Simulation summary

| compound | symmetry | case | functional | remark | result |
|---|---|---|---|---|---|
| 4H-SiC | - | C_i–O_i, 4H, q = -2, C site (4 × Si at 1.88–1.90 Å) | DFT (r2SCAN) | such values missed their lab check; the frozen core may make Si's shifts 10 to 20% too large | defect-induced change in the 2p binding energy of one silicon atom 3.3 Å from the center of the defect (initial-state model, relative to the perfect crystal) -1.23 eV; defect-induced change in the 2p binding energy of one silicon atom 4.0 Å from the center of the defect (initial-state model, relative to the perfect crystal) -1.04 eV |
| a-InGaZnO4 (6.9 OH/nm²) | - | band of the antisymmetric Si-H stretch of SiH2 bonded to two O (one mode per cell) at the reacting site after the step O-SiH2(NEt2)* + H2O → O-SiH2(OH)* + HNEt2 (earlier: SiH2(NEt2)2 binds at O-H and loses NEt2 as HNEt2), lateral cell size 1.2 nm² | r²SCAN+rVV10 | such values missed their lab check in r2SCAN+rVV10; one small patch, and a learned potential made the glass; the product may have lower forms | harmonic normal-mode frequency 2117 cm^-1; Morse-corrected vibrational frequency 2039 cm^-1; harmonic wavenumber after deuteration (H → D) 1525 cm^-1 |
| the reaction N2H4* → 2 NH2* on Ru(0001) precovered with 1.9 chd per nm² | - | 1.59 nm² cell, chd: 1,3-cyclohexadiene | optB88-vdW//rev-vdW-DF2 | the same calculation in rev-vdW-DF2 missed its lab check on clean surfaces' barriers; the clean surface's cell may differ in width | ETS(covered) − ETS(clean), both relative to the gas phase 0.34 eV |
| amorphous In-Ga mixed oxide with a molar In-to-Ga ratio of 1:2 | - | In atom (bonded to 5 O at 2.07 to 2.28 Å), melt-quench model no. 3, without defects | HSE06 on r²SCAN geometries | such values missed their lab check, which had only other elements; a learned potential made the glass | ¹¹⁵In nuclear quadrupole coupling constant (C_Q) 345 MHz |
| aqueous-phase reaction between HF and GeF3(NH2) forming NH3 and GeF4 | - | 1 M undissociated species in pure water, implicit solvent only | ωB97M-V/C-PCM//B3LYP-D4 | checked against only a few measurements | change in Gibbs energy on reaction at 25 °C 1.7 kJ mol⁻¹ |
| an N vacancy near the interface of Si3N4 on Si(111) | - | 0.8 Å into the amorphous Si3N4 from interface 1, at a site bonded to 3 Si | HISS | one site in one model; a metastable level in HSE06; the same calculation in HSE06 missed its lab check | 0/-1 CTL with respect to the VBM of Si 1.21 eV |
| hydrogen in-diffusion at the Si/Ti-terminated C54-TiSi2(131) surface | - | axes a < b < c, 1.4 H atoms/nm², from its most stable site up to 2.15 Å deep to that 2.15 to 4.3 Å deep | rev-vdW-DF2 | not checked against measurements | overall classical barrier height (ZPE excluded) 0.36 eV; zero-point energy (ZPE) contribution to the activation barrier -0.08 eV; pre-exp. factor (300 °C) 1.1e+13 s⁻¹ |
| Si | Fd-3m | ordered alloy with Te on 1 of 16 Si sites, neutral Si15Te cell of symmetry R3m, in shear on (111) along [11-2], other stresses relaxed | HSE06 on r²SCAN geometries | the structure may change to another form before the highest stress; the cell distorts with no load, and only one orientation of that was followed; a metastable form, as the cell has a lower one with no load; on a coarse k-mesh that may miss the band edges | band gap at the r2SCAN peak stress (highest occupied to lowest unoccupied level, zero if the solute adds carriers) 0.00 eV |
| protolytic elimination of HCl from SiHCl2OCH3 + CH3OH to form SiHCl(OCH3)2 in the gas phase | - | - | transition-state theory with Eckart tunneling on PW6B95-D3(BJ)//ωB97X-D3(BJ) | the same calculation in ωB97M-V missed its lab check on rates; part of the path wasn't followed, so the barrier may be higher | common logarithm of the high-pressure limiting rate coefficient in cm³ molecule⁻¹ s⁻¹ at 100 °C -21.9; common logarithm of the high-pressure limiting rate coefficient in cm³ molecule⁻¹ s⁻¹ at 200 °C -20.4; common logarithm of the high-pressure limiting rate coefficient in cm³ molecule⁻¹ s⁻¹ at 300 °C -19.4; common logarithm of the high-pressure limiting rate coefficient in cm³ molecule⁻¹ s⁻¹ at 400 °C -18.6 |
| reaction Rh(CH2CHCHCH2)(Cp)* → Rh(cyclo[CCHCHCHCH])(CH2CHCHCH2)* + H* on Rh(100) | - | - | rev-vdW-DF2 | it probably has a faster way to split | dTS(C-H), breaking bond 1.54 Å; rigid-slab imaginary frequency at the first-order saddle point, given as a positive number 761 cm^-1; net Bader charge of the adsorbate at the transition state -0.39 e; ZPE correction to the forward barrier -0.10 eV |
| bromellite (BeO) | - | V_O–H_i, q = -3, point group C1 | HSE06 at r²SCAN's lattice | - | d_min(H–Be) at the defect (104-atom host supercell, 1 k-point) 1.360 Å |
| Ti(N(CH3)2)3 adsorbed on Si/Ti-terminated Ti5Si3(0001) | - | - | optB88-vdW//rev-vdW-DF2 | the same calculation in rev-vdW-DF2 missed its lab check; the program warned about an electronic state | formation energy ΔEf with respect to solid titanium and gaseous CH4, NH3 and H2 0.79 eV |
| clean AlN(10-10) surface | - | ordered monolayer of C6H6O (R-OH → RO* + H*, R = phenyl, H* on a surface anion), coverage 3.24 molecules nm⁻², 1 per surface cell | rev-vdW-DF2 | this kind of calculation missed its lab check | film thickness from the topmost atom of the uncoated substrate to the topmost atom of the monolayer, ignoring hydrogen 3.9 Å |
| baddeleyite (ZrO2) | - | N_O–Ti_Zr, charge 0, spin 1/2, on the O site with 3 Zr at a mean 2.09 Å, about C1 symmetry, nucleus: N with 1 Ti at 1.96 Å and 2 Zr at 2.18 to 2.24 Å, part of the defect and with the most spin | r²SCAN on HSE06 geometries | this charge is never the stable one; in a test radical the isotropic part was over 25% off the all-electron value | ¹⁴N isotropic hyperfine coupling constant 42.0 MHz; axial part b of the ¹⁴N hyperfine interaction (A∥ = a_iso + 2b) 36.0 MHz |
| (10-10) facet of LaCl3 | - | reaction LaI2* + Cl* → La vacancy + LaClI2(g) at a top La atom (originally bonded to 8 Cl), lateral cell area of 1.96 nm² | r²SCAN+rVV10 | not checked against measurements | desorption energy (E_des) of the etch product 5.07 eV |
| zinc-blende GaAs | F-43m | Mo on Ga's site, charge -1, atom: Ga with 4 As at 2.45 to 2.46 Å, 4.0 Å from the defect | r²SCAN ΔSCF | such values missed their lab check, which had only other elements; one k-point can split like atoms by about 0.3 eV | Ga 2p core-level shift relative to the perfect crystal -0.41 eV; initial-state term of ΔEB(Ga 2p) (defective minus perfect crystal) -0.31 eV; screening contribution to the Ga 2p binding-energy shift with respect to the pristine crystal -0.10 eV |
| β-Si3N4 | P63/m | Mg on Si's site next to interstitial H, in its lowest form at each charge | hybrid DFT (HSE06) | the pair may not be bound; not checked against measurements | (-/3-) charge transition level above the VBM 4.68 eV; rate of change with pressure of ET − EV for the (-1/-3) level 11 meV/GPa; pressure dependence of the (-1/-3) level depth below EC, d(EC − ET)/dP 3 meV/GPa |
| amorphous In-Ga oxide (In:Ga = 1:1) | - | In atom (bonded to 6 O at 2.03 to 2.29 Å), defect-free, quenched sample 8 | HSE06 on r²SCAN geometries | such values missed their lab check, which had only other elements; a learned potential made the glass | ¹¹⁵In nuclear quadrupole coupling constant (C_Q) -239 MHz |
| NH/Ni2Al3(10-11) adlayer system with Al termination | - | simulation cell of 1.21 nm² in the surface plane | rev-vdW-DF2 | not checked against measurements; the surface itself rearranges; lies above a mixture of thinner and denser layers in rev-vdW-DF2 | average formation energy per adsorbed species at 11.6 per square nanometre, relative to NH3 and H2 in the gas phase -0.89 eV |
| gas-phase reaction Ru(C2H5)Cp(CO)2 + Si(O)(OSiH3)2 → Ru(OSi(OSiH3)2(CH2CH3))Cp(CO)2 | - | second reactant: a molecular model of a silanone, which is an Si=O; surface modeled: silica | ωB97X-D3(BJ) | - | TS entropy at 298 K and 1 bar relative to separated reactants (singlet pathway, step 2 of 2) -199.6 J/(mol K); zero-point correction to the barrier measured from the separated reactants for step 2 of 2 on the singlet pathway 2.8 kJ mol⁻¹ |
| Si0.5Ge0.5 (100) (2×1) dimer-reconstructed surface, one H per dimer atom, with 0.8 extra O/nm² | - | recoil ejection of SiH from the surface, kick along the outward normal to the group SiH as a whole, which has 1 Si-Si, 1 Si-Ge and 1 Si-O bonds to the surface and whose Si lies 1.38 Å below the highest atom, 1.22 nm² cell at 0 K, one trajectory after a recoil of 11.85 eV | r²SCAN molecular dynamics | - | normal kinetic energy of SiH at 74.5 fs 1.08 eV |
| cubic HfC | Fm-3m | platinum diffusing by the vacancy mechanism, Hf sublattice, paired with V_Hf, rich limits at the elemental references or the onset of spontaneous vacancy formation, other compounds not considered | optB86b-vdW on r²SCAN geometries | the same calculation in r2SCAN missed its lab check; an upper bound; diffusion in real samples may be far faster | diffusion activation energy at the equilibrium vacancy concentration under Hf-rich conditions 11.94 eV; diffusion activation energy at the equilibrium vacancy concentration under C-rich conditions 10.53 eV |
| amorphous In-Zn mixed oxide with a molar In-to-Zn ratio of 1:5 | - | Zn atom (with a share of the trapped electrons; neighbours O at 1.93, 2.00 and 2.05 Å; nearest metal Zn at 2.43 Å; 4.16 Å from the defect) at interstitial H (charge -1; as a hydroxyl; nearest metals Zn at 2.4 Å, Zn at 2.4 Å, Zn at 2.5 Å, Zn at 2.6 Å and Zn at 2.6 Å) | DFT (r2SCAN) | such values missed their lab check; a learned potential made the glass; it may ionize in a larger cell; metals trap two of the electrons, and in HSE06 such forms are almost never as stable as charge +1; includes a lasting rearrangement of the glass | ⁶⁷Zn quadrupolar coupling constant C_Q -16.6 MHz; quadrupolar asymmetry 0.71 |
| amorphous indium gallium zinc oxide with an atomic ratio of In:Ga:Zn = 3:1:2 | - | O atom (bonded to 2 In and 2 Ga; 3.72 Å from the defect) at an O vacancy holding two H (charge +2; as one H on metal and a hydroxyl; the missing O was bonded to 4 In; nearest metals In at 2.1 Å, In at 2.3 Å, In at 2.3 Å, In at 2.6 Å and Ga at 3.5 Å) | DFT (r2SCAN) | not checked against measurements; a learned potential made the glass; without the cell's charged background, about 0.2 eV higher per unit of positive charge; with the core hole its sign may differ | ΔEB(O 1s, initial state) with respect to the pristine-film O average 0.64 eV; defect-induced initial-state shift in the O 1s binding energy of the same atom 0.15 eV |